Q: What does transition-state theory on rev-vdW-DF2//r2SCAN+rVV10 give for H2 adsorbed on β-Si3N4(0001) with 6.0 OH and 6.0 NH per nm², carrying the product of O-H* + Ru(acac)2(CO)2 → O-Ru(acac)(CO)2* + Hacac (1.50 nm² cell) (remark: not checked against measurements; the precursor's own reaction is doubtful; the slab has a lower form)?
A: The log10 of the first-order rate constant for molecular desorption in s⁻¹ at 150 °C is 12.9.

Q: What does transition-state theory on optB88-vdW//r2SCAN+rVV10 give for Ge2H6 adsorbed on H/Si(110) (1 H on each first-layer Si) (in-plane cell area 1.25 nm²) (remark: not checked against measurements)?
A: The log10 of the first-order rate constant for molecular desorption in s⁻¹ at 150 °C is 12.4 and the log10 of the first-order rate constant for molecular desorption in s⁻¹ at 250 °C is 13.0.

Q: What does transition-state theory on ωB97M-V//r2SCAN+rVV10 give for methoxo(methyl)bis(methylcyclopentadienyl)hafnium adsorbed on alpha-cristobalite SiO2(101) with a surface Cl concentration of 4.9 atoms nm⁻² (in-plane cell area 1.63 nm²) (remark: not checked against measurements)?
A: The log10 of the first-order rate constant for molecular desorption in s⁻¹ at 150 °C is 10.6, the log10 of the first-order rate constant for molecular desorption in s⁻¹ at 250 °C is 12.1 and the log10 of the first-order rate constant for molecular desorption in s⁻¹ at 350 °C is 13.0.

Q: What does transition-state theory on rev-vdW-DF2//r2SCAN+rVV10 give for (tert-butylimido)tris(dimethylamido)tantalum adsorbed on a full inhibitor layer of aniline (bound by aniline → C6H6N* + ½ H2; 2.6 per nm²) on bare Mo(110) slab (in-plane cell area 1.54 nm²) (remark: not checked against measurements; with estimated vibrations)?
A: The log10 of the first-order rate constant for molecular desorption in s⁻¹ at 150 °C is 11.5.

Q: What does transition-state theory on optB88-vdW//r2SCAN+rVV10 give for Mo(CO)6 adsorbed on a full inhibitor layer of pivalic acid (bound by tBuCOOH → C5H9O2* + ½ H2; 3.9 per nm²), less one molecule per cell, on clean TiN(100) (in-plane cell area 1.78 nm²) (remark: not checked against measurements; its electronic state is in doubt; with estimated vibrations)?
A: The log10 of the first-order rate constant for molecular desorption in s⁻¹ at 150 °C is 11.2, the log10 of the first-order rate constant for molecular desorption in s⁻¹ at 250 °C is 12.2 and the log10 of the first-order rate constant for molecular desorption in s⁻¹ at 350 °C is 12.9.

Q: What does transition-state theory on rev-vdW-DF2//r2SCAN+rVV10 give for tetrakis(dimethylamido)hafnium adsorbed on a full inhibitor layer of aniline (bound by aniline → C6H6N* + ½ H2; 3.9 per nm²) on bare Cu(100) slab (in-plane cell area 1.01 nm²) (remark: not checked against measurements; with estimated vibrations)?
A: The log10 of the first-order rate constant for molecular desorption in s⁻¹ at 150 °C is 12.3.

Q: What does transition-state theory on optB88-vdW//r2SCAN+rVV10 give for bis(dimethylamino)dimethylsilane adsorbed on wz-CoO(0001) with 5.7 bridging OH nm⁻², as a model of the native oxide on cobalt (in-plane cell area 1.40 nm²) (remark: not checked against measurements; includes a rearrangement of the surface; this method nearly closes the oxide's gap)?
A: The log10 of the first-order rate constant for molecular desorption in s⁻¹ at 150 °C is 11.7.

Q: What does transition-state theory on rev-vdW-DF2//r2SCAN+rVV10 give for bis(ethylcyclopentadienyl)ruthenium adsorbed on a full inhibitor layer of butanethiol (bound by BuSH → C4H9S* + ½ H2; 5.3 per nm²), less one molecule per cell, on O-precovered W(110) (θ = 0.5 ML, threefold hollows, 2×1 structure) (in-plane cell area 1.70 nm²) (remark: not checked against measurements; the reference layer relaxed to a lower form; with estimated vibrations)?
A: The log10 of the first-order rate constant for molecular desorption in s⁻¹ at 150 °C is 11.8.